DFT results

bare TiO2 anatase (101) surface, surface Ti atom (bonded to 5 O, and to N of the adsorbate; 0.7 Å below the adsorbate-free surface's top heavy atom) beside intact adsorbed N2H4, coverage 0.86 per nm² | r²SCAN+rVV10 | shortest Ti-O bond distance 1.86 Å | longest Ti–O bond length 2.02 Å | substrate–adsorbate bond distance d(Ti–N) 2.22 Å